First-principles data

The selenium–vacancy complex (Se(As)–V(Ga)) in ZB gallium arsenide (charge -1, spin 1/2, about Cs symmetry, nucleus: As with 4 Ga at 2.45 to 2.47 Å, 4.15 Å from the atom with the most spin, mean of 2 alike) was studied in r2SCAN on HSE06 geometries (remark: probably depends on the cell's size; rough, as it's sensitive to the k-mesh), where its C_Q(⁷⁵As) equals -5.46 MHz.

Interstitial tin diffusion in zinc-blende indium phosphide (path: the lowest for long-range travel, charge 0) was studied in r2SCAN meta-GGA, where its diffusion barrier equals 0.84 eV.

Within binary-encounter-Bethe (BEB) theory on Hartree-Fock orbitals with an ωB97M-V threshold, gaseous PtCl2(cod) (name: dichloro(1,5-cyclooctadiene)platinum) (remark: not checked against measurements) is found to have a σ_ion (total, electron impact, 10 eV) of 0.332 Å², a σ_ion (total, electron impact, 12 eV) of 1.57 Å², a σ_ion (total, electron impact, 15 eV) of 4.52 Å², a σ_ion (total, electron impact, 20 eV) of 10.7 Å², a σ_ion (total, electron impact, 30 eV) of 20.0 Å² and a σ_ion (total, electron impact, 50 eV) of 28.1 Å².

Within HSE06 hybrid DFT, O_i defect in amorphous In-Ga oxide, cation ratio In:Ga = 1:5 (site where the defect resides as a peroxide in charge state 0, first O coordinated by Ga (1.97, 2.01 Å), second O by Ga (1.95 Å) and In (2.23 Å), Fermi level at the conduction band minimum, relative to ½O2) (remark: a learned potential made the glass; not checked against measurements, and a related check on crystals missed; a single hole may be bound too weakly; one site in one model) is found to have an E_form, charge state -1 of 0.34 eV.

Within r2SCAN+rVV10, a Si DB backed by three C atoms near the 4H-SiC(1-100)/SiO2 interface (0.2 Å into the 4H-SiC from interface 1, total charge 0, reaction: Si• + HF → Si-F + H) (remark: one path at one site in one model; the released atom ends up bonded, not free; the products have a lower arrangement; not checked against measurements) is found to have an E_FS relative to neutral DB + HF(g) of -0.57 eV.

Mg on Si's site in Ni2Si (Pnma) (rich limits set by the pure elements or spontaneous vacancies, ignoring other compounds) was studied in PBEsol on r2SCAN geometries (remark: not checked against measurements), where its solution energy of Mg under Ni-rich conditions, relative to bulk Mg equals -0.52 eV and its solution energy of Mg under Si-rich conditions, relative to bulk Mg equals 1.35 eV.

a free-standing (10-10) film of 7 cation layers cut from α (corundum, R-3c) Ga2O3 (indexed on a 5.0 × 5.0 × 13.4 Å cell, bare) was studied in PBEsol on r2SCAN+rVV10 geometries (remark: not checked against measurements; it may have no barrier to the lower form; only metastable), where its E_surf (mean of both faces) equals 1.58 J m-2, its relative energy vs. the bulk β-C2/m structure equals 497.4 meV per cation and its vacuum-level difference ΔE_vac between the two sides (absolute value) equals 0.00 eV.

Within r2SCAN+rVV10//rev-vdW-DF2, CH3CHCHC(CH3)O adsorbed on θ-CuAl2(101) (Al/Cu-terminated) (remark: the same calculation in rev-vdW-DF2 missed its lab check) is found to have a ΔE_ads (negative for stable adsorption) of -2.16 eV and a formation energy w.r.t. CH4(g) + H2O(g) + H2(g) of 3.92 eV.

Within RPBE//r2SCAN+rVV10, the reaction N-AlH2(NMe3)* + NH3 → N-AlH(NH2)(NMe3)* + H2 (co-reactant's ligand exchange; following N-H* + AlH3(NMe3) → N-AlH2(NMe3)* + H2; the grafted Al is bonded to one N and two NH2 of the surface) on AlN(10-10) terminated by Al–NH2 and N–H groups (one per surface Al and N, respectively) (in-plane supercell area of 0.93 nm²) (remark: not checked against measurements; other bonds change too) is found to have an overall reaction energy ΔE (isolated reactants → isolated products) of -0.49 eV and an energy cost of releasing the product molecule from the surface into the gas phase of -0.04 eV.

An O atom (neighbours Ga at 1.88 Å (which has 4 O), Zn at 1.97 Å (4 O), Zn at 1.99 Å (4 O), Zn at 2.13 Å (5 O)) in non-crystalline In–Ga–Zn oxide with [In]:[Ga]:[Zn] = 1:1:2 (non-defective cell, melt-quench realization 8, spectrum broadened by 1 eV, photon energies calibrated using the experimental ZnO peak) was studied in LAK with a full core hole on r2SCAN geometries (remark: such values missed their lab check; a learned potential made the glass), where its O K-edge absorption onset at a cross section of 0.25 Mb equals 532.54 eV, its intensity-weighted mean energy of the O K-edge absorption (528–548 eV) equals 538.66 eV, its energy position of peak 1 of 3 in the O K-edge X-ray absorption near-edge structure equals 534.6 eV, its O K-edge NEXAFS peak energy (2nd peak out of 3) equals 537.8 eV and its oxygen K-edge NEXAFS peak position (3rd peak out of 3) equals 542.7 eV.

Within r2SCAN ΔSCF on r2SCAN+rVV10 geometries, an F atom (bonded to Cu of the surface; one of 2 alike) of reacted NF3 (split into NO (with O from the slab, with no bond to the surface) and 3 × F (on Cu)) on clean Cu2O(111) (surface coverage 0.81 nm⁻²) (remark: not checked against measurements; another termination may be more stable; the surface is metastable, as it has a lower form; includes a rearrangement of the slab; other products may be lower) is found to have an initial-state contribution to the fluorine 1s chemical shift from fluorine bonded to nitrogen in NF3 vapour of -3.78 eV.

Within HSE06-D3(BJ) on r2SCAN+rVV10 geometries, a parallel-stacked MoSi2N4 bilayer at the 50% point between AbBcBbA BcCaCcB and AbBcBbA CaAbAaC (biaxial strain ε = -2%, site order: bottom to top, uppercase = anion) (remark: not checked against measurements; sensitive to the layer spacing, which this method didn't relax) is found to have an energy referenced to the AbBcBbA BcCaCcB stacking configuration of 15.07 meV per unit cell.